DFT results

crystal	symmetry	system	functional	remark	result
C5PtSi5Sn	P3m1, no. 156	uniaxial strain ∥ [1-100]: +2.4%, transverse dimensions constant	PBEsol	-	electronic DOS in a window of about ±0.4 eV centered on the Fermi energy 0.134 states/eV per atom; total energy per atom referenced to zero strain 6.924 meV per atom; σ_uniaxial (tensile > 0) 7.499 GPa
IrRu6	P-3m1, no. 164	-	PBEsol	-	electronic DOS in a window of about ±0.4 eV centered on the Fermi energy 0.823 states/eV per atom
Ir3Ge7	Im-3m	-1% uniaxial strain along [001]	r2SCAN	-	electronic DOS in a window of about ±0.4 eV centered on the Fermi energy 0.159 states/eV per atom; total energy per atom referenced to zero strain 1.332 meV per atom; σ_uniaxial (tensile > 0) -2.497 GPa
B4Fe5Mn5Si2	Cm, no. 8	biaxially strained by -3% in the (001) plane	PBEsol	-	electronic DOS in a window of about ±0.4 eV centered on the Fermi energy 0.932 states/eV per atom; electron spin polarization in an energy window around EF -5.06 %; maximum local spin moment 1.507 Bohr magnetons; total energy per atom referenced to zero strain 21.57 meV per atom; mean in-plane normal stress in the tension-positive convention -11.73 GPa
Nb3S7TaTe	Cm, no. 8	-	vdW-DF-cx	-	electronic DOS in a window of about ±0.4 eV centered on the Fermi energy 0.661 states/eV per atom
BrFe2P	P4mm, no. 99	spin-polarized, FM	PBE+D3(BJ)	-	electronic DOS in a window of about ±0.4 eV centered on the Fermi energy 0.708 states/eV per atom; electron spin polarization in an energy window around EF -19.30 %; maximum local spin moment 2.140 Bohr magnetons
CoPdRu2Si8	P4mm, no. 99	-	PBE	-	electronic DOS in a window of about ±0.4 eV centered on the Fermi energy 0.433 states/eV per atom
ZrWMo4N6	P3m1	+3% uniaxial strain along [1-100], other dimensions held	PBEsol	-	electronic DOS in a window of about ±0.4 eV centered on the Fermi energy 0.433 states/eV per atom; total energy per atom referenced to zero strain 15.21 meV per atom; σ_uniaxial (tensile > 0) 15.95 GPa
CoNi4Si10	Immm, no. 71	+1% uniaxial strain parallel to [001]	PBE	-	electronic DOS in a window of about ±0.4 eV centered on the Fermi energy 0.238 states/eV per atom; total energy per atom referenced to zero strain 0.585 meV per atom; σ_uniaxial (tensile > 0) 1.536 GPa
NbW2TiSe8	P3m1	-	r2SCAN	-	electronic DOS in a window of about ±0.4 eV centered on the Fermi energy 0.303 states/eV per atom
CaCo10Ti	P6/mmm, no. 191	biaxially strained by -1.5% in the (0001) plane	PBE	doubtful	electronic DOS in a window of about ±0.4 eV centered on the Fermi energy 1.359 states/eV per atom; electron spin polarization in an energy window around EF -65.86 %; maximum local spin moment 1.582 Bohr magnetons; total energy per atom referenced to zero strain 5.022 meV per atom; mean in-plane normal stress in the tension-positive convention -4.335 GPa
TaNbW2Al12	Pmmm	-	r2SCAN	-	electronic DOS in a window of about ±0.4 eV centered on the Fermi energy 0.369 states/eV per atom
CdO3PbZn	P4mm, no. 99	-	r2SCAN+rVV10	-	electronic DOS in a window of about ±0.4 eV centered on the Fermi energy 0.045 states/eV per atom
BaCu3H2O10V2	C2/m, no. 12	biaxially strained by +2% in the (010) plane	PBEsol	-	electronic DOS in a window of about ±0.4 eV centered on the Fermi energy 0.410 states/eV per atom; total energy per atom referenced to zero strain 4.126 meV per atom; mean in-plane normal stress in the tension-positive convention 2.869 GPa
Mo3NbS7Se	P3m1, no. 156	biaxially strained by -0.5% in the (0001) plane	BLYP	doubtful	electronic DOS in a window of about ±0.4 eV centered on the Fermi energy 0.193 states/eV per atom
Co3PdSi8	Cmmm, no. 65	cell parameters taken from Co3NiSi8	BLYP	-	electronic DOS in a window of about ±0.4 eV centered on the Fermi energy 0.256 states/eV per atom